Computed values

Crystal	Space group	Case	Theory	Energy separation from the first inflection point to the first maximum [eV]
beta-VO(PO₄)	Pnma	element: O, hole: whole	DFT (r2SCAN)	0.4
SOF₂	Pca2₁	-	DFT (r2SCAN)	0.7
Ba3MnO4(PO4)	R3m	element: O, hole: whole	DFT (r2SCAN)	0.4
berlinite (AlPO4)	P3121	element: O, hole: whole	DFT (r2SCAN)	0.6